Calculations on Cu substituting for Ag in K3Ag2F7 (space group Ccce) (1 in 4) with HSE06 (remark: doubtful: the cells may be in different spin or electronic states, so their differences needn't come from the stated change) yield a near-Fermi-level density of states (DOS, window half-width ≈ 0.4 eV) of 0.060 states/eV per atom. Calculations on iron at the nickel position (FeNi) (site 4 of 4) in Ni$_9$Sn$_2$Sb (space group P4/mmm) (substituted fraction x = 1/36) with r2SCAN yield a near-Fermi-level density of states (DOS, window half-width ≈ 0.4 eV) of 0.622 states/eV per atom, a DOS spin polarization near E$_F$ of -3.85 %, a net μ$_{spin}$ per cell of 2.15 Bohr magnetons and a largest on-site spin moment of 2.781 Bohr magnetons. Calculations on a neutral phosphorus vacancy (VP) in Zr$_4$GaPN$_2$ (space group P$\bar{6}$m2) (supercell of 32 atoms) with r2SCAN yield a near-Fermi-level density of states (DOS, window half-width ≈ 0.4 eV) of 0.344 states/eV per atom. With r2SCAN, we obtain for CeNiB4 (space group I4/mmm) a near-Fermi-level density of states (DOS, window half-width ≈ 0.4 eV) of 0.855 states/eV per atom. With r2SCAN, we obtain for Al substituting for Fe in Fe2O3 (space group R-3c) (1 in 16) (remark: doubtful) a near-Fermi-level density of states (DOS, window half-width ≈ 0.4 eV) of 0.257 states/eV per atom, a DOS spin polarization near E$_F$ of -90.26 %, a net μ$_{spin}$ per cell of 47 Bohr magnetons and a largest on-site spin moment of 3.949 Bohr magnetons. Calculations on neutral aluminum on the tin site (AlSn) (4-fold site) in La$_2$Ir$_4$AlSn$_3$ (space group P$\bar{4}$m2) (supercell of 30 atoms) with HSE06 yield a near-Fermi-level density of states (DOS, window half-width ≈ 0.4 eV) of 0.453 states/eV per atom. With r2SCAN, we obtain for IrPd$_3$Ni$_4$Si$_8$ (space group Cm) a near-Fermi-level density of states (DOS, window half-width ≈ 0.4 eV) of 0.280 states/eV per atom. With BLYP, we obtain for Sn substituting for Ti (site 2 of 3) in Ti2S3 (space group R-3) (1 in 12) a near-Fermi-level density of states (DOS, window half-width ≈ 0.4 eV) of 0.641 states/eV per atom.